Calculated properties

formula	space group	system	theory	remark	ΔH_f (E_F = E_VBM + E_g/2) [eV]	thermodynamically stable charge state at E_F = E_VBM + E_g/2 [e]
2H-MoS₂	P6₃/mmc	Au_Mo defect, chemical potentials referenced to the elemental phases	rev-vdW-DF2 with HSE06 band edges	not checked against measurements	6.73	-1